DFT results

| formula | case | expt. | method | computed band gap [eV] |
|---|---|---|---|---|
| chalcopyrite CuGaS₂ | (110) plane strained biaxially by -3.6%, remaining dimensions unchanged | unstrained CuGaS2 (chalcopyrite, I-42d): band gap 2.4 eV (direct) | B1WC | 2.37 |